* VRh [Pmma]: DFT (r2SCAN) theoretical density 9.514 g/cm³, mean nearest-neighbor separation 2.595 Å, lattice constant a 4.285 Å, b 2.709 Å, unit-cell parameter c 4.627 Å, average of the 12 shortest interatomic distances from the V site 2.670 Å
* MgCd3TeSe3 [R3m]: hybrid DFT (HSE06) theoretical density 5.045 g/cm³, mean nearest-neighbor separation 2.644 Å, lattice constant a 8.770 Å, unit-cell parameter c 10.76 Å, average of the 4 shortest interatomic distances from the Mg site 2.635 Å